Co3Rh2Ir4 in No. 12
functional: r2SCAN
magnetic moment on the rhodium atom: 0.20 Bohr magnetons

YCo2BC in No. 63
functional: r2SCAN
calculated energy gap: 0.00 eV

CaAuGa in No. 62
functional: r2SCAN
absolute value of eQV_zz/h at the gallium nucleus: 24.9 MHz
maximum gallium nuclear quadrupole resonance (NQR) frequency: 12.5 MHz

Pu3F8 in No. 221
functional: r2SCAN+U
zz component of the F electric-field-gradient tensor in its principal axis system: -3.30 ×10²¹ V/m²
asymmetry parameter of the electric field gradient at F: 0.11

Y2MgPdO6 in R-3
functional: r2SCAN
CBM effective mass: 3.20 m₀

In2GeTe in I-42d
functional: r2SCAN+rVV10
normalized first moment of the occupied Ge 4p projected density of states about the VBM: -2.24 eV
5s orbital population per Te atom (occupied states): 1.7
normalized first moment of the occupied Te 5s projected density of states about the VBM: -11.43 eV
5p orbital population per Te atom (occupied states): 4.3
normalized first moment of the occupied Te 5p projected density of states about the VBM: -2.91 eV

Ni7GeAs2 in No. 139
functional: r2SCAN
calculated energy gap: 0.00 eV

Cs2CrI2Cl2 in No. 64
functional: r2SCAN+U+rVV10
V/N: 36.9 A^3/atom